1. hydroxylated β-Ga$_{2}$O$_{3}$(010) with 5.8 terminal and 5.8 bridging OH/nm², reaction O-GaEt2* + OH → O-GaEt(OH)* + Et (ligand's substitution by a radical; following O-H* + GaEt3 → O-GaEt2* + C2H6; the grafted Ga is bonded to one O and one OH of the surface), 1.37 nm² surface cell: r2SCAN+rVV10 d_Ga-O (new bond, final state) 1.84 Å